Computed values

a shorted capacitor of tetragonal (P4mm) KNbO3 (001) between Au(001) electrodes, 17 cation planes thick, ending in NbO2, fcc Au strained to fit the film, abrupt single-domain model, at the interface that the polarization points toward by r2SCAN+rVV10 (remark: not checked against measurements) => Nb(film)–Au(electrode) contacts per unit interface area 6.3 per nm², shortest distance from a film niobium atom to an electrode gold atom 2.90 Å, mean interfacial bond length between film Nb and electrode Au 2.90 Å